Calculated properties

| compound | space group | system | method | result |
|---|---|---|---|---|
| CuCo2BiO4 | P-1 | Mn substituting for Cu, 1 in 4 | GGA-PBEsol | unit cell dimension a 2.941 angstrom; length of lattice vector b 4.847 angstrom; cell parameter along the c axis 6.508 angstrom; avg. dopant–NN distance (2 neighbors) 2.010 angstrom; relative change in mean atomic volume -0.140 % |
| pyrite-type PdAs₂ | - | - | GGA-PBEsol | average DOS within approximately ±0.4 eV of the Fermi level 0.241 states/eV per atom |